At the r2SCAN-D4//ωB97X-D3(BJ) (ωB97X-V for some structures) level, the reactant complex of the gas-phase oxidative addition Ru(PhEt) + PH3 → RuH(PhEt)(PH2) (triplet; PhEt: ethylbenzene) (remark: not checked against measurements) shows an enthalpy at 298 K with respect to the infinitely separated reactants of -172.8 kJ/mol. According to RPBE//rev-vdW-DF2, SiH2Cl2 adsorbed on Si-terminated CoSi2(111) carrying 4.0 preadsorbed C5H5 per nm² (surface cell area 1.49 nm²) (remark: the same calculation in rev-vdW-DF2 missed its lab check on clean surfaces; the layer has a lower arrangement that the search missed; the clean surface's cell may differ in width) has a change in adsorption energy relative to the clean surface (positive = weaker binding) of 0.04 eV. According to RPBE on r2SCAN geometries, vacancy-assisted Os migration in Ir (iridium) [Fm-3m] (Ir-site substitutional–vacancy pair, vacancy also on the Ir site) (remark: the same calculation in r2SCAN missed its lab check on differences between solutes) has an activation energy for diffusion including vacancy formation, thermal equilibrium vacancies of 4.48 eV and an extrinsic diffusion activation energy (fixed vacancy concentration) of 3.00 eV. According to r2SCAN molecular dynamics, a recoiling Ga atom in GaN [P63mc] (wurtzite structure, bonded to 4 N, 192-atom cell at 0 K, kicked about 3° off [10-10], 59° from pointing at a bonded neighbour, on a line that passes 0.6 Å from the N atom 3.7 Å ahead, one trajectory after a recoil of 51.4 eV) has an excess potential energy over the defect-free crystal at t = 5.66 fs of 2.69 eV, an excess potential energy over the defect-free crystal at t = 7.57 fs of 4.03 eV, an excess potential energy over the defect-free crystal at t = 11.47 fs of 7.05 eV, an excess potential energy over the defect-free crystal at t = 17.59 fs of 15.09 eV, an excess potential energy over the defect-free crystal at t = 25.78 fs of 21.27 eV and an excess potential energy over the defect-free crystal at t = 38.61 fs of 21.57 eV. According to rev-vdW-DF2, adsorbed MoO2 on Si-terminated Mo3Si(110) carrying 11.8 pre-adsorbed O per nm² (surface cell area 1.35 nm²) (remark: this method missed its lab check on clean surfaces; the surface itself rearranges; the layer rearranges into a higher form than its reference, and a lower one may exist; the layer has a lower arrangement that the search missed) has an energy of adsorption (negative = exothermic) of -5.27 eV and a change in adsorption energy relative to the clean surface (positive = weaker binding) of 0.56 eV. According to r2SCAN on HSE06 geometries, an As-site vacancy next to Be substituting for Ga in zinc blende gallium arsenide (charge -1, spin 1/2, about Cs symmetry, nucleus: As with 4 Ga at 2.44 to 2.52 Å, 5.95 Å from the atom with the most spin, mean of 2 alike) (remark: this charge is never the stable one) has a ⁷⁵As nuclear quadrupole coupling constant of 26.0 MHz and a net unpaired spin inside the atomic Voronoi polyhedron of 0.027 electrons. At the PW6B95-D3(BJ)//ωB97X-D3(BJ) level, SnClI3 + HI → SnI4 + HCl (gas-phase protonolysis) shows an enthalpy change of the reaction at 298 K of -24.5 kJ/mol. According to G₀W₀@r2SCAN + r2SCAN relaxation energies, interstitial Pt in MgAl2O4 spinel [Fd-3m] (remark: a lower state may be missing; spin-orbit coupling matters here, and is left out; less sure for a partly filled d or f shell; the host's gap may be too narrow; the guest may have taken a host atom's site; not converged with the cell's size; not checked against measurements) has an E(0/−2) - E_VBM of 6.59 eV. According to DFT-HSE06, interstitial Cu in MgO [Fm-3m] (charge +2, 1 unpaired electron) (remark: its small supercell probably lowers the symmetry; rough, as an atom is too loosely held to be harmonic) has a stretching force constant between copper and each of its 2 nearest oxygen atoms of 17.8 eV/Å², a Cu–O bond-stretching force constant k (3rd closest O atom) of 4.9 eV/Å², a k_stretch(Cu–O) for the 4th nearest O of 4.1 eV/Å², a bond-stretching force constant k between Cu and its nearest Mg neighbor of 9.8 eV/Å², a Cu–Mg stretching force constant for the 2nd nearest Mg atom of 9.1 eV/Å² and a Cu–Mg stretching force constant for the 3rd to 4th nearest Mg atoms of 7.2 eV/Å². According to r2SCAN+rVV10, the etch step (*O)SiF3 + HF(g) → *OH + SiF4(g) (HF breaking the last Si-O back bond, with a neighbouring group of the surface as the proton's relay; once the site has reacted with 2 HF; the site also has a dative bond to *NH2) on amorphous Si2N2O surface with 1.7 NH2/nm², 3.4 OH/nm² and 3.4 NH/nm² (Si site (starting bonds F 1.64, F 1.64, F 1.67, N 1.74, O 1.77 Å) whose 1.77 Å bond is broken, cell area 1.18 nm²) (remark: its edge-sharing tetrahedra may be unusually reactive; one patch of a glass that a learned potential made; one site of one small amorphous model; other bonds change too; the reference surface relaxed to a lower form; the surface is metastable, as it has a lower form) has a calculated thin-slab E_gap incl. surface states after reaction and desorption of any volatile product of 4.27 eV. At the DFT-HSE06 level, Si substituting for Hf next to F substituting for O in HfZrO4 (HZO) [Pc] (polar orthorhombic phase, Hf and Zr in alternate (001) planes, charge 0, spin 1/2, on the O site with 2 Hf and 1 Zr at a mean 2.11 Å, about C1 symmetry, nucleus: O with 1 Si at 1.70 Å and 2 Zr at 2.11 to 2.26 Å, 1.7 Å from the atom with the most spin) (remark: this charge is never the stable one) shows an isotropic part of the ¹⁷O hyperfine tensor of -41.4 MHz, a ¹⁷O anisotropic HFCC A_aniso (A∥ = A_iso + 2A_aniso) of -6.10 MHz, a CQ(¹⁷O) of -3.13 MHz, an EFG asymmetry parameter η of 0.77, a net unpaired spin inside the atomic Voronoi polyhedron of 0.040 electrons and a Ns↑ − Ns↓ in the atom's PAW sphere of 0.005 electrons. At the RPBE on r2SCAN geometries level, Sn on V's site in V2AlC [P63/mmc] (remark: not checked against measurements) shows a solution energy of Sn relative to bulk Sn and bulk V of 4.30 eV. At the G₀W₀@r2SCAN + r2SCAN relaxation energies level, Sn substituting for Se in MgZn3Se4 [P-43m] (ordered alloy) (remark: a charge may not be stable; the host's gap may be too narrow; not converged with the cell's size; not checked against measurements) shows an E(+3/+2) - E_VBM of 0.82 eV and an E(+2/+1) - E_VBM of 1.07 eV. At the RPBE+D4 level, Sb substituting for Si at the coincidence interface of C54 TiSi2(001) with two sheets of graphene (one solute atom per 0.59 nm², matched at 1:4 surface cells, rotated by 0.1°, graphene strained by -2.8% and -3.4%, with a the shortest axis and c the longest) (remark: not checked against measurements; an idealized interface, with no sites tried inside the graphene) shows a lowest segregation energy, referenced to a substitutional site in bulk TiSi2 (negative values favour segregation) of -1.57 eV. According to PBEsol on HSE06 geometries, Y substituting for Hf next to Si substituting for Hf in monoclinic hafnia [P2_1/c] (charge 0, spin 1/2, about C1 symmetry, nucleus: O with 1 Si at 1.74 Å, 1 Hf at 2.24 Å and 1 Y at 2.77 Å, 2.13 Å from the atom with the most spin) (remark: a lower, rearranged state exists) has an isotropic part of the ¹⁷O hyperfine tensor of -45.4 MHz, a ¹⁷O anisotropic HFCC A_aniso (A∥ = A_iso + 2A_aniso) of -66.8 MHz, a CQ(¹⁷O) of 7.38 MHz and a net unpaired spin inside the atomic Voronoi polyhedron of 0.425 electrons. At the DFT-PBEsol level, Sn:ZrO2 in the antipolar Pbca phase, 6.25 cation% Sn (epitaxially strained to the (111) plane of the polar phase at +2% biaxial strain, in its own lowest-energy orientation, single Zr30Sn2O64 SQS) (remark: not checked against measurements) shows a relative energy (polar Pca2_1 film = 0) of 7.3 meV per formula unit.